DFT results

Task: estimate the r2SCAN+rVV10 result for the etch step (*Si)2(*SiI)SiI + F2(g) → (*Si)2SiIF + *SiIF (F2 breaking the Si-Si dimer bond) on (100) silicon with a 2×1 dimer reconstruction and every dimer atom singly I-terminated (A_cell = 1.18 nm²) (remark: a ligand bridges two atoms, which the equation doesn't show; includes the strain of a crowded layer).
Answer: ΔZPE of reaction, from isolated reactants to product 0.06 eV